{"formula": "ReSeTe", "sg": "P-1", "case": "isolated sheet, 1 monolayer", "xc": "MS-B86bl", "ionization potential [eV]": 4.74}
{"formula": "AgNi₂AsO₆", "sg": "R3", "case": "point defect Asᵢ⁰, 40-atom host supercell", "xc": "r2SCAN+rVV10", "net magnetic moment of the simulation cell (spin only) [μB]": 13, "largest local spin magnetic moment μ_spin [μB]": 1.634}
{"formula": "ZnInAsSe", "sg": "R3m", "case": "(11-20) face, 12.5 Å thick film", "xc": "HISS", "remark": "doubtful: it includes the strain energy of another functional's geometry", "surface formation energy [J m-2]": 0.48}
{"formula": "BaBePH", "sg": "P3m1", "xc": "PBEsol", "hole conductivity effective mass (directional harmonic mean) [m_e]": 1.236, "modulus of rigidity (Hill average) [GPa]": 47.76, "VRH Young's modulus [GPa]": 114.6, "c11 [GPa]": 132.1, "c12 [GPa]": 26.13}